DFT results

r²SCAN gives Nb3Bi (Pm-3n) a nearest neighbours (Nb–Nb) of 2.68 Å and a nearest neighbours (Nb–Bi) of 2.99 Å.
r²SCAN+rVV10 gives C8H8Ag2N6O11Zn (P-1) a field gradient Vzz (Zn) of -2.44 ×10²¹ V/m², a field gradient's asymmetry (Zn) of 0.37, a quadrupole coupling size (Zn) of 7.20 MHz and a highest NQR line (Zn) of 2.11 MHz.
r²SCAN predicts that Y3Ga3Al (C2/m) has a volume of 22.4 Å³/atom.
r²SCAN+U shifted to the HSE06 gap predicts that ErCrTeO6 (P-31c) (remark: 4f levels left out) has an onset of direct absorption at 1 per μm of 4.81 eV, a computed onset above band gap of 0.34 eV, an onset of direct absorption at 10 per μm of 4.98 eV, a direct absorption at 589 nm of 0.00 per μm and an efficiency of an ideal solar cell 0.5 μm thick by direct absorption of 0.0 %.